tetragonal ordered Mg₀.₂Zn₀.₈Se in I4̄m2, #119, ε_biax = -3% in the (001) plane
functional: DFT (LDA)
strain energy: 8.684 meV/atom
⟨σ∥⟩ (tension positive): -2.159 GPa

cubic diamond (C), +4.5% [110]/[001] shear strain
functional: DFT (LDA)
strain energy: 20.65 meV/atom
τ: 26.37 GPa

wurtzite ZnSe in P6₃mc, #186, ε_biax = -1% in the (112̄0) plane
functional: DFT (r2SCAN)
strain energy: 1.813 meV/atom
⟨σ∥⟩ (tension positive): -1.196 GPa

chalcopyrite CdSnAs₂, [110] axis strained uniaxially by +2%
functional: hybrid DFT (HSE06)
strain energy: 2.547 meV/atom
σ (uniaxial, tension positive): 1.369 GPa

trigonal In₆P₃AsSb₂ in P3m1, #156, [11̄00] axis strained uniaxially by -0.5%
functional: SG4
strain energy: 0.074 meV/atom
σ (uniaxial, tension positive): -0.241 GPa

hexagonal ordered Si₀.₅Sn₀.₅ in P6̄m2, #187, ε_biax = -0.8% in the (0001) plane
functional: GFN1-xTB (tight binding)
strain energy: 1.294 meV/atom
⟨σ∥⟩ (tension positive): -0.940 GPa

wurtzite CdS, [11̄00] axis strained uniaxially by +1.5%
functional: rSCAN
strain energy: 0.868 meV/atom
σ (uniaxial, tension positive): 0.754 GPa

rhombohedral InAl₄PAs₄ in R3m, #160, +3% biaxial strain in (0001), no Poisson relaxation
functional: GFN1-xTB (tight binding)
strain energy: 16.99 meV/atom
⟨σ∥⟩ (tension positive): 3.765 GPa

Al4SiGe3P4 in Cm, -1% biaxial strain in the (001) plane
functional: DFT (PBEsol)
strain energy: 2.305 meV/atom
⟨σ∥⟩ (tension positive): -1.770 GPa

orthorhombic CaGeO₃ perovskite, -2.25% biaxial strain in (100), no Poisson relaxation
functional: r²SCAN+D3(BJ)
strain energy: 17.19 meV/atom
⟨σ∥⟩ (tension positive): -12.60 GPa

orthorhombic SnSe in Pnma, #62, +1.6% [100] uniaxial strain, lateral dimensions fixed
functional: r²SCAN+rVV10
strain energy: 1.072 meV/atom
σ (uniaxial, tension positive): 0.765 GPa

Al4P2AsSb in Amm2, -1.5% biaxial strain in the (001) plane
functional: GFN1-xTB (tight binding)
strain energy: 2.970 meV/atom
⟨σ∥⟩ (tension positive): -1.458 GPa

montroydite (HgO) in Pnma, #62, +1.12% [100]/[001] shear strain
functional: PET-OMAD-S+D3(BJ) (machine-learned potential)
strain energy: 0.077 meV/atom
τ: 0.129 GPa

β-Si₃N₄, +1.12% [0001]/[11̄00] shear strain
functional: MACE-MPA-0 (machine-learned potential)
strain energy: 0.458 meV/atom
τ: 1.236 GPa

InGa2TeSe2 in P3m1, +3.6% biaxial strain in the (0001) plane
functional: MACE-MPA-0+D3(BJ) (machine-learned potential)
strain energy: 18.26 meV/atom
⟨σ∥⟩ (tension positive): 2.761 GPa

monoclinic Mg₂Si₂PSbAs₂ in C2, #5, ε_biax = +3% in the (001) plane
functional: DFT (PBEsol)
strain energy: 13.20 meV/atom
⟨σ∥⟩ (tension positive): 2.868 GPa

YPb2SbO6 in C2/m, +4.5% shear strain between [001] and [010]
functional: r²SCAN+SOC
strain energy: 5.975 meV/atom
τ: 2.974 GPa

orthorhombic GeGa₂O₄ in Ama2, #40, ε_biax = +2% in the (010) plane
functional: DFT (r2SCAN)
strain energy: 5.375 meV/atom
⟨σ∥⟩ (tension positive): 2.924 GPa

B1 PbSe, ε_biax = +0.5% in the (110) plane
functional: r²SCAN+rVV10
strain energy: 0.450 meV/atom
⟨σ∥⟩ (tension positive): 0.497 GPa

HP-Bi₂O₃ in P31c, #159, ε_biax = -0.8% in the (101̄0) plane
functional: DFT (LDA)
strain energy: 0.744 meV/atom
⟨σ∥⟩ (tension positive): -1.065 GPa

TlGaSSe in P63mc, +3.6% biaxial strain in the (0001) plane
functional: PET-MAD-S 1.6+D3(BJ) (machine-learned potential)
strain energy: 16.95 meV/atom
⟨σ∥⟩ (tension positive): 2.791 GPa

orthorhombic YPd in Cmcm, #63, +2.4% [010] uniaxial strain, lateral dimensions fixed
functional: MEAM (force field)
strain energy: 7.924 meV/atom
σ (uniaxial, tension positive): 4.717 GPa

rock salt GaN, [001] axis strained uniaxially by +1%
functional: PET-OMAD-S (machine-learned potential)
strain energy: 0.706 meV/atom
σ (uniaxial, tension positive): 2.337 GPa

Ta2NbV3Mn6 in Cmmm, +3% biaxial strain in the (010) plane, other dimensions held
functional: PET-OMat-S (machine-learned potential)
strain energy: 33.60 meV/atom
⟨σ∥⟩ (tension positive): 12.50 GPa

B-type Y₂O₃, [100] axis strained uniaxially by +2.25%
functional: DFT (PBEsol)
strain energy: 2.763 meV/atom
σ (uniaxial, tension positive): 2.951 GPa

CaMg3Se4 in Cm, -3.6% uniaxial strain along [010], other dimensions held
functional: DFT (r2SCAN)
strain energy: 7.676 meV/atom
σ (uniaxial, tension positive): -2.458 GPa

rhombohedral Ca₃Al₂Te₆ in R3, #146, ε_biax = -3% in the (0001) plane
functional: PBEsol+D3
strain energy: 12.36 meV/atom
⟨σ∥⟩ (tension positive): -1.858 GPa

orthorhombic Mg₂Zn₂STe₃ in Pmm2, #25, +3% [100] uniaxial strain, lateral dimensions fixed
functional: OFR2
strain energy: 5.468 meV/atom
σ (uniaxial, tension positive): 2.073 GPa

monoclinic SnSe₂O₆ in P2₁/c, #14, ε_biax = -1.2% in the (100) plane
functional: DFT (PBEsol)
strain energy: 0.645 meV/atom
⟨σ∥⟩ (tension positive): -0.578 GPa

trigonal In₂GaAsSb₂ in P3m1, #156, ε_biax = -0.75% in the (0001) plane
functional: DFT (PBEsol)
strain energy: 1.064 meV/atom
⟨σ∥⟩ (tension positive): -0.766 GPa

rhombohedral Sr₂AsBr in R3̄m, #166, ε_biax = +3.6% in the (0001) plane
functional: TPSS
strain energy: 16.02 meV/atom
⟨σ∥⟩ (tension positive): 2.030 GPa

monoclinic Ba₂SrCaO₄ in P2/m, #10, +3.6% [100]/[010] shear strain
functional: MS1
strain energy: 3.295 meV/atom
τ: 1.580 GPa